Q: What does DFT (r2SCAN) give for the (111) surface of Fr2PdBr6 (Fm-3m) (18.6 Å film)?
A: The E_surf is 0.09 J m⁻².

Task: estimate the AM05 result for the (010) surface of Fe4Mn (Fmmm, No. 69) (3.9 Å thick layer) (remark: doubtful: it includes the strain energy of another functional's geometry).
Answer: E_surf 3.12 J m⁻²

Q: What does DFT-PBEsol give for the (010) surface of ZnCaSrP2 (Cmc2_1, No. 36) (8.0 Å thick layer)?
A: The E_surf is 0.90 J m⁻².

Task: estimate the hybrid DFT (HSE06) result for the (010) surface of Al2Sr3Si2 (Immm, No. 71) (7.1 Å thick layer) (remark: doubtful: it includes the strain energy of another functional's geometry).
Answer: E_surf 0.89 J m⁻²

Task: estimate the DFT (r2SCAN) result for the (001) surface of ZnSe (Pmmn, No. 59) (8.0 Å thick layer).
Answer: E_surf 1.10 J m⁻²
As measured, ZnSe (F-43m) has a surface energy of 0.6 J/m² ((110) face, fracture energy, fracture experiments).

Q: What does DFT (r2SCAN) give for the (110) surface of Mg2ZrRh (P4mm) (6.9 Å film)?
A: The E_surf is 1.26 J m⁻².

Q: What does hybrid DFT (HSE06) give for the (001) surface of ScPtGe (Pnma) (11.1 Å film) (remark: doubtful: it includes the strain energy of another functional's geometry)?
A: The E_surf is 1.89 J m⁻².

Task: estimate the PET-OMat-S (machine-learned potential) result for the (010) surface of AlRh5 (Cmmm, No. 65) (11.4 Å thick layer).
Answer: E_surf 2.25 J m⁻²

Q: What does hybrid DFT (HSE06) give for the (110) surface of VRb2F2Cl4 (C2/m, No. 12) (5.6 Å thick layer)?
A: The E_surf is 0.06 J m⁻².

Task: estimate the DFT (r2SCAN) result for the (100) surface of γ-TeO2 (10.7 Å thick layer).
Answer: E_surf 0.61 J m⁻²

Q: What does DFT-PBEsol give for the (11-20) surface of AuSrP (P-6m2, No. 187) (6.4 Å thick layer)?
A: The E_surf is 0.92 J m⁻².

Q: What does DFT (r2SCAN) give for the (100) surface of Ni5Co4 (I4/mmm, No. 139) (14.7 Å thick layer)?
A: The E_surf is 2.56 J m⁻².

Q: What does DFT (LDA) give for the (001) surface of In4La3Mg2 (C2/m, No. 12) (17.2 Å thick layer) (remark: doubtful: it includes the strain energy of another functional's geometry)?
A: The E_surf is 0.83 J m⁻².

Task: estimate the HISS result for the (110) surface of Cr2Ta2C3 (C2/m) (8.6 Å film) (remark: doubtful: it includes the strain energy of another functional's geometry).
Answer: E_surf 3.45 J m⁻²

Task: estimate the vdW-DF-cx result for the (11-20) surface of PtRh2Ir (R-3m, No. 166) (4.1 Å thick layer) (remark: doubtful: it includes the strain energy of another functional's geometry).
Answer: E_surf 3.23 J m⁻²

Task: estimate the DFT (r2SCAN) result for the (11-20) surface of InCuO3 (R3m, No. 160) (5.1 Å thick layer) (remark: doubtful: the reference from which the result counts may be unsound).
Answer: E_surf 1.18 J m⁻²

Task: estimate the EAM (force field) result for the (110) surface of CuAg9 (P4/mmm, No. 123) (8.1 Å thick layer).
Answer: E_surf 0.95 J m⁻²

Task: estimate the hybrid DFT (HSE06) result for the (001) surface of Pd2In (Pnma) (8.2 Å film) (remark: doubtful: it includes the strain energy of another functional's geometry).
Answer: E_surf 1.28 J m⁻²

Task: estimate the SevenNet-0 (machine-learned potential) result for the (100) surface of Rb4OBr2 (I4/mmm, No. 139) (13.5 Å thick layer).
Answer: E_surf 0.13 J m⁻²

Task: estimate the DFT (r2SCAN) result for the (11-20) surface of Hf2YN3 (P-3m1, No. 164) (4.9 Å thick layer).
Answer: E_surf 2.85 J m⁻²

Task: estimate the vdW-DF3-opt2 result for the (11-20) surface of AlB2 (P6/mmm, No. 191) (7.5 Å thick layer).
Answer: E_surf 2.27 J m⁻²

Task: estimate the DFT-PBEsol result for the (010) surface of Sc2GaTe (Cmcm) (11.0 Å film).
Answer: E_surf 0.28 J m⁻²

Q: What does PET-OMAD-S (machine-learned potential) give for the (101) surface of Al4Cu2Fe (I4/mmm, No. 139) (11.5 Å thick layer)?
A: The E_surf is 1.59 J m⁻².

Task: estimate the hybrid DFT (HSE06) result for the (100) surface of AlCu2TeSe2 (Cmc2_1, No. 36) (11.8 Å thick layer) (remark: doubtful: it includes the strain energy of another functional's geometry).
Answer: E_surf 0.25 J m⁻²

Q: What does hybrid DFT (HSE06) give for the (10-10) surface of PdCrP (P-62m, No. 189) (10.9 Å thick layer) (remark: doubtful: it includes the strain energy of another functional's geometry)?
A: The E_surf is 1.28 J m⁻².

Q: What does DFT-PBEsol give for the (11-20) surface of NiAgCu2 (R3m) (5.2 Å film)?
A: The E_surf is 1.65 J m⁻².

Q: What does DFT (LDA) give for the (11-20) surface of CuPt-ordered Ga2PAs (3.9 Å thick layer)?
A: The E_surf is 0.71 J m⁻².

Task: estimate the hybrid DFT (HSE06) result for the (11-20) surface of GaCuPdCa (R3m, No. 160) (12.8 Å thick layer) (remark: doubtful: it includes the strain energy of another functional's geometry).
Answer: E_surf 1.06 J m⁻²

Q: What does PET-OMAD-S (machine-learned potential) give for the (100) surface of Au2Pd5Te (I4/mmm, No. 139) (10.2 Å thick layer)?
A: The E_surf is 1.32 J m⁻².

Task: estimate the DFT-PBEsol result for the (10-10) surface of InPd2Sr (R-3m, No. 166) (8.0 Å thick layer).
Answer: E_surf 1.02 J m⁻²

Q: What does PBEsol+SOC give for the (110) surface of tetrataenite (NiFe) (3.5 Å thick layer)?
A: The E_surf is 2.68 J m⁻².

Q: What does hybrid DFT (HSE06) give for the (100) surface of Nb8Ta (I4/mmm, No. 139) (14.7 Å thick layer) (remark: doubtful: it includes the strain energy of another functional's geometry)?
A: The E_surf is 2.38 J m⁻².